Calculated properties

Within PBEsol, monoclinic AuNiS2 [P2/c, No. 13] (remark: without LO-TO splitting) is found to have a highest phonon wavenumber at q = 0 (without LO–TO splitting) of 388 cm-1.
Within PET-MAD-S 1.6+D3(BJ) (machine-learned potential), rhombohedral HfZr2S3Se3 [R3, No. 146] is found to have a C44 of 9.21 GPa and a Poisson's ratio from the Hill-averaged bulk and shear moduli of 0.233.
NiAs-type chromous sulfide [P63/mmc, No. 194] (on the lattice of NbS) was studied in MVS, where its calculated band gap Eg equals 0.00 eV.
Within HSE06, B1 cadmium monoxide is found to have a calculated minimum direct energy gap of 2.167 eV. When CdO (Fm-3m) is measured, the smallest direct gap is 2.28 eV.
Within PBEsol, tetragonal tristrontium aluminate (Sr3Al2O6) [I4/mmm, No. 139] (+2.4% biaxial strain in the (100) plane, other dimensions held) is found to have an electron effective mass m* of 0.50 m₀.
orthorhombic bismuth(III) fluoride (BiF3) [Cmcm, No. 63] was studied in r2SCAN+rVV10, where its E_onset (α = 10 μm⁻¹) equals 5.837 eV, its R(589 nm) equals 9.319 %, its refractive index at a wavelength of 589 nm equals 1.879, its imaginary part of the refractive index at 589 nm equals 0.000, its refractive index at a wavelength of 193 nm equals 3.062 and its imaginary part of the refractive index at 193 nm equals 0.962. Experimentally, BiF3 (phase not stated) has a refractive index of 1.74 (at 589 nm).
tetragonal CaRhCoP2 [I-4m2, No. 119] was studied in PBEsol, where its magnetic moment equals 0.11 Bohr magnetons per atom.
Within PBEsol+DMFT, orthorhombic Mo3NP [Cmcm, No. 63] (on the lattice of Cr3NP) is found to have a maximum dynamically screened moment of a d shell in the paramagnetic state of 0.063 μB, a highest instantaneous on-site magnetic moment of the d electrons of 1.708 μB and a mass enhancement m*/m of 1.109.
monoclinic AuTlI4 [C2/m, No. 12] was studied in LDA (remark: doubtful: it includes the strain energy of another functional's geometry), where its E_f equals -0.53 eV/atom.
Within HSE06, orthorhombic V5AuC2 [Immm, No. 71] is found to have an E_f of -0.45 eV/atom.
Within CHGNet 0.3.0+D3(BJ) (machine-learned potential), InBiSb2O8 [I-4] is found to have a mean atomic volume of 12.6 Å³ per atom.
tetragonal SrPd2GeP [I4mm, No. 107] was studied in PBEsol, where its E_f equals -0.82 eV/atom.